orthorhombic silicon diarsenide (Pbam, no. 55), freestanding sheet, 1-layer by rVV10 -> theoretical direct band gap 1.339 eV
Ti₃Mo₂Pt(110) (P4/mmm, no. 123), d_slab = 8.9 Å by r²SCAN -> DOS within ~0.2 eV of EF 1.035 states/eV per atom
BaMnGa2Ge (P2/m), In substituting for Ga, 1 in 12 by r²SCAN -> substitution energy 0.39 eV
TaCoSi (Pnma, no. 62), neutral Co-on-Ta antisite (CoTa), 24 atoms per supercell, pure elements as reference by TM (remark: doubtful: it includes the strain energy of another functional's geometry) -> formation energy 2.18 eV